Simulation summary

| Crystal | Case | Functional | Bader charge on Mo in the ground state [e] | Mo Bader charge (core-hole state, incl. hole charge) [e] |
|---|---|---|---|---|
| bare Mo(110) | surface Mo atom (bonded to 10 Mo, and to 2 C and Co of the adsorbate; 0.2 Å below the adsorbate-free surface's top heavy atom) beside intact adsorbed Co(CO)3(NO), coverage 0.89 per nm² | r2SCAN on r2SCAN+rVV10 geometries | 0.31 | -0.17 |